Calculated properties

Crystal; Symmetry; System; Functional; Remark; Result
2H-AlN; -; O atom occupying a N lattice site adjacent to an Y atom occupying an Al lattice site, q = -1; r²SCAN; such values missed their lab check, which had only other elements; "initial-state Al 2p BE shift vs. the perfect crystal (avg. of 2 atoms, 2.2 Å from defect center) -0.20 eV; initial-state Al 2p core-level shift ΔE_B with respect to the perfect crystal for the atom at 2.5 Å from the defect centre -1.18 eV; initial-state Al 2p core-level shift ΔE_B with respect to the perfect crystal for the atom at 2.6 Å from the defect centre -0.48 eV; initial-state Al 2p BE shift vs. the perfect crystal (avg. of 2 atoms, 3.7 Å from defect center) -0.48 eV; initial-state Al 2p core-level shift ΔE_B with respect to the perfect crystal for the atom at 4.1 Å from the defect centre -0.63 eV"
CaF₂ (111) surface; -; reaction Ca(Me2amd)2* → Ca vacancy + Ca(Me2amd)2(g) (Me2amd = N,N'-dimethylacetamidinate) at a top Ca atom (originally bonded to 7 F), 1.52 nm² surface cell; HSE06-D3(BJ)//r2SCAN+rVV10; "not checked against measurements; a state may be metastable"; E_des of the etch product 4.77 eV
amorphous In-Ga-Zn oxide (In:Ga:Zn = 3:2:1); -; "Zn atom (bonded to 5 O; 2.67 Å from the defect) at an O vacancy (charge 0; the missing O was bonded to 1 In, 1 Ga and 1 Zn; nearest metals In at 1.8 Å, Ga at 2.5 Å, Zn at 2.6 Å, Zn at 2.7 Å and In at 3.3 Å)"; LAK on r2SCAN geometries; "such values missed their lab check; a learned potential made the glass; it may ionize in a larger cell"; ⁶⁷Zn quadrupole coupling C_Q (eQV_zz/h) 28.7 MHz
δ-phase ZnCl₂(100); -; ligand transfer Cl* + Sn(acac)2 → acac* + SnCl(acac), which hands acac to a top Zn atom (originally bonded to 4 Cl), 1.82 nm² surface cell; ωB97M-V//r2SCAN+rVV10; "r2SCAN+rVV10 missed its lab check on barriers; a lower path may exist; no saddle was found"; intrinsic barrier from the adsorbed state 1.07 eV
α-PdCl₂, (110) surface; -; reaction Pd* + 2 Cl* + 2 H2(g) → Pd vacancy + PdH2(g) + 2 HCl(g) at a top Pd atom (originally bonded to 4 Cl), 1.55 nm² surface cell; RPBE//r2SCAN+rVV10; r2SCAN+rVV10 missed its lab check on which materials etch; net reaction energy per atom removed 2.56 eV
tetragonal (P42/nmc) Hf0.25Zr0.75O2 with Ca on 3.12% of the cation sites and compensating vacancies on 1.56% of the O sites; -; stress-free, one quasi-random Zr24Hf7CaO63 cell; DFT-LDA; the same calculation in r2SCAN+rVV10 missed its lab check; relative energy (polar Pca2_1 phase = 0) 7.2 meV per formula unit
the reaction WCl* → W* + Cl* on Si-terminated tetragonal WSi2(112) precovered with 4.8 I per nm²; -; 1.24 nm² cell; optB88-vdW//rev-vdW-DF2; "this method puts whole depositions too far uphill; the surface itself rearranges; the layer rearranges into a higher form than its reference, and a lower one may exist"; energy of reaction with all species adsorbed separately 0.14 eV
reaction Rh(C2H4)2(acac)* → Rh(C2H4)(acac)* + C2H4* on Rh(211) precovered with 5.6 CH3 per nm²; -; 1.78 nm² cell, acac: acetylacetonate; r2SCAN+rVV10//rev-vdW-DF2; "the same calculation in rev-vdW-DF2 missed its lab check on clean surfaces' barriers; DFT didn't follow the whole path; the slab's lower magnetic state isn't used"; "activation energy (E_a) relative to the adsorbed reactant state 0.36 eV; transition-state energy relative to the gas-phase reactant -1.21 eV"
α-cristobalite SiO₂(101) with a single-silanol surface concentration of 4.9 × 10¹⁴ cm⁻²; -; "reaction O-Al(OiPr)2* + H2O → O-Al(OH)(OiPr)* + iPrOH (co-reactant's ligand exchange; following O-H* + Al(OiPr)3 → O-Al(OiPr)2* + iPrOH; the grafted Al is bonded to one O and one OH of the surface), 1.63 nm² supercell"; r2SCAN+rVV10; -; "vacuum-aligned highest occupied eigenvalue of the initial slab -6.77 eV; pre-reaction slab LUMO (vs. vacuum) -1.23 eV; outward dipole moment of the cell at the transition state relative to the unreacted surface 0.02 e Å"
TDMAT adsorbed on the bare Pt(111) surface; -; not dissociated, surface concentration 0.94E14 cm-2; rev-vdW-DF2; the same calculation in r2SCAN+rVV10 missed its lab check; binding energy to the surface (negative if bound) -2.89 eV
H-passivated InN(0001̄); -; reaction SiH2(g) + H* → SiH3* (insertion in a surface bond) at a surface N atom, θ_H = 0.75 ML, cell area 1.30 nm²; r2SCAN+rVV10; -; "r(Si-N), bond formed, in the product geometry 1.74 Å; r(Si-H), bond formed, in the product geometry 1.49 Å"
β-Si₃N₄; P6₃/m; Hf atom occupying a Si lattice site adjacent to an O interstitial defect, charge -2, atom: O with 1 Si at 1.63 Å and 1 Hf at 2.05 Å, part of the defect; r2SCAN ΔSCF; such values missed their lab check; "O 1s core-level binding energy shift relative to substitutional O on the N site in charge state +1 -5.38 eV; initial-state contribution to the O 1s core-level shift relative to substitutional O on the N site in charge state +1 -5.20 eV; final-state component of the O 1s CLS (vs. O_N with q = +1) -0.18 eV"
galena (PbS); Fm3̄m; As interstitial defect; r2SCAN+rVV10; -; "net atomic charge of As from Bader analysis, defect charge state +1 0.29 e; net atomic charge of As from Bader analysis, defect charge state -1 -0.30 e"
CF3C(O)CC(CF3)O adsorbed on Al/Cu-terminated θ-CuAl2(101); -; -; rev-vdW-DF2; this method missed its lab check; ΔE_f [H₂O(g)/CH₄(g)/HF(g)/H₂(g) reference] 8.18 eV
reaction Hf(cyclo[CCHCHCHCH])Cp(NH)Cl* → Hf(cyclo[CCHCHCHCH])CpCl* + NH* on Hf/N-terminated HfN(100); -; -; RPBE//rev-vdW-DF2; -; activation energy (E_a) relative to the adsorbed reactant state 1.89 eV
SiH2Cl2 adsorbed on Ru/Si-terminated CsCl-type RuSi(110) precovered with 3.1 PF3 per nm²; -; surface cell area 0.97 nm²; rev-vdW-DF2; "this method missed its lab check on clean surfaces; it may split as it lands"; ΔE_ads (negative for stable adsorption) -1.25 eV
Si₀.₅Ge₀.₅(100)-(2×1) with the dangling bond of every dimer atom saturated by one H; -; "surface Si atom (bonded to 2 Si and Ge, and to Sn of the adsorbate; 0.1 Å below the adsorbate-free surface's top heavy atom) beside the adsorbed product of the step Si-H* + Sn(NMe2)4 → Si-Sn(NMe2)3* + HNMe2, 0.82 nm⁻² coverage"; r2SCAN on r2SCAN+rVV10 geometries; "one random arrangement of the alloy; the product may have lower forms"; "Bader effective charge of silicon in the ground state -0.04 e; Bader charge on Si in the core-hole state, including the charge of the hole -1.08 e"
Al₃Ir; P6₃/mmc; self-supporting film (orientation (0001), thickness 3.1 nm), 24 atomic planes, both surfaces ending in Al 1.32 Å above the adjacent Al/Ir plane as cut, [11̄00] transport direction, at 300 K; r²SCAN; "not checked against measurements; magnetic here, unlike the bulk, perhaps spuriously"; "width-normalized ballistic conductance at ΔE_F = -0.2 eV 11.1 G₀/nm; width-normalized ballistic conductance at ΔE_F = -0.1 eV 11.3 G₀/nm; width-normalized ballistic conductance at ΔE_F = +0.1 eV 11.1 G₀/nm; width-normalized ballistic conductance at ΔE_F = +0.2 eV 11.0 G₀/nm"
an extra Co atom in amorphous sp²-bonded BN; -; charge +2, mean over cells' lowest sites; r²SCAN; the glass is a bond-switching model; "Bader charge on the Co atom 1.14 e; total spin magnetic moment 3 Bohr magnetons"
alpha-Al₂O₃; R3̄c; Cl atom occupying an O lattice site adjacent to a F atom occupying an O lattice site, ground-state configuration in each charge state; HSE; "the pair may not be bound; not checked against measurements"; "lowest principal elastic dipole moment at charge +2 and E_F = E_v (positive sign: defect expands the lattice) 12.9 eV; P_2 (principal elastic dipole components ordered P_1 ≤ P_2 ≤ P_3, positive = expansive), q = +2, E_F = E_VBM 18.7 eV; largest principal elastic dipole component, q = +2, Fermi level referenced to and set at the VBM (positive sign for lattice dilation) 41.7 eV"
the reaction CF* → C* + F* on Ru(0001) precovered with 3.9 O per nm²; -; 1.02 nm² cell; RPBE//rev-vdW-DF2; not checked against measurements; energy of reaction with all species adsorbed separately 0.00 eV
an O vacancy with 2 La in place of 2 Hf beside it near the interface of monoclinic HfO2(001) on amorphous SiO2; -; 0.2 Å into the monoclinic HfO2 from interface 1; HISS; "one site in one model; a metastable level in HSE06; the same calculation in HSE06 missed its lab check"; ε(-1/-2) − E_VBM (monoclinic HfO₂) 4.03 eV
m-HfO₂(1̄11) fluorinated to 18.3 F per nm²; -; "reaction HfH3* + F* + H2(g) → HfH4* + HF(g) at a top Hf atom (originally bonded to 6 F; already out on the surface, 6.3 Å from its lattice site), surface: rebuilt, cell area: 1.31 nm²"; HSE06-D3(BJ)//r2SCAN+rVV10; "not checked against measurements; includes a rearrangement of the surface; the last uptake includes an O atom's return to its site; the surface has many rebuilt forms, and lower ones may exist; the surface is metastable, as it has a lower form"; energy of reaction for ligand uptake 1.69 eV
thermal ALD of Ti5Si3 on Si/Ti-terminated Ti5Si3(0001) from Ti(CH3CH(CH3)O)4, then SiH2Cl2; -; doses: 10 Pa for 2 s then 100 Pa for 10 s, with 5 s purges; a mean-field microkinetic model on rev-vdW-DF2 (worse than guessing on published processes); "this model missed its lab check; the model has no sink for the precursor's carbon, so any that stays limits growth; some by-products' volatility is assumed; etching; that may be false, as this functional puts deposition too far uphill"; "net GPC (Si, 200 °C) -0.13 atoms/nm²; net GPC (Ti, 200 °C) -0.21 atoms/nm²"